DFT results

Calculations on half-Heusler MnPtSb with G0W0@PBEsol yield a G0W0/PBEsol hot-electron lifetime at 2 eV of 6.3 fs, a hot-electron inelastic scattering length at 2 eV by G0W0 starting from PBEsol of 2.1 nm, a hot-electron inelastic scattering length at 5 eV by G0W0 starting from PBEsol of 0.8 nm, a hole lifetime at 2 eV (G0W0 on PBEsol) of 6.6 fs, a hole λ_inel (2 eV, G₀W₀ on PBEsol) of 1.7 nm and an IMFP of majority-spin electrons relative to minority-spin electrons at 2 eV (single-shot GW, PBEsol orbitals) of 4.6.
With G0W0@PBEsol, we obtain for Fe5GaAl2 (space group I4/mmm) a G0W0/PBEsol hot-electron lifetime at 2 eV of 2.6 fs, a hot-electron inelastic scattering length at 2 eV by G0W0 starting from PBEsol of 1.1 nm, a hot-electron inelastic scattering length at 5 eV by G0W0 starting from PBEsol of 0.9 nm, a hole lifetime at 2 eV (G0W0 on PBEsol) of 2.2 fs, a hole λ_inel (2 eV, G₀W₀ on PBEsol) of 0.3 nm and an IMFP of majority-spin electrons relative to minority-spin electrons at 2 eV (single-shot GW, PBEsol orbitals) of 9.4.